{"compound": "amorphous-phase TiSi2O6", "system": "reaction Ti-O + NH3 → Ti-NH2 + H-O of one molecule with one Ti-O bond, one site selected for a low-lying product, d(Ti–O) = 2.18 Å, ∠Ti–O–Ti = 92° and 98° involving this bond, attacked Ti with 6 O neighbors, leaving O with 3 Ti", "method": "r²SCAN on r²SCAN+rVV10 geometries", "remark": "not checked against measurements; a learned potential made the glass; other bonds change too; the search is unsure in glasses with a metal", "relative energy ΔE of the reactant complex (free gas + empty glass = 0) [eV]": -0.75}
{"compound": "baddeleyite (zirconium oxide)", "system": "manganese dopant on a zirconium site (Mn_Zr), total magnetization (μB): 3 for q = 0, 4 for q = -1", "method": "HSE06 + one-dimensional multiphonon theory", "remark": "from an extrapolated curve; depends on where the coupling is taken; such values missed their lab check badly, and real capture can be far faster", "σn (direct multiphonon, 300 K, q = 0) [cm²]": 3.3e-22, "σn (direct multiphonon, 150 K, q = 0) [cm²]": 4.2e-23, "σn (direct multiphonon, 450 K, q = 0) [cm²]": 3.4e-21, "electron trapping coefficient at 300 K via direct multiphonon emission, trap charge state 0 prior to capture [cm³/s]": 2.2e-15, "thermal activation energy of σn near 300 K, electron capture at q = 0 [eV]": 0.13}